First-principles data

Formula, Space group, Case, Method, Energy of formation [eV]
Tb₇FeI₁₂, No. 148, "neutral Fe monovacancy (VFe), iron-rich environment", r²SCAN+rVV10, 1.25
MgHg₂Se₂S, No. 36, "neutral Se monovacancy (VSe), selenium-rich environment", r²SCAN+rVV10, 1.90
CuBSeS, No. 9, "neutral S monovacancy (VS), sulfur-rich environment", r2SCAN, 3.11
cubic ZrO₂, No. 225, "neutral O monovacancy (VO), oxygen-rich environment", r2SCAN, 6.14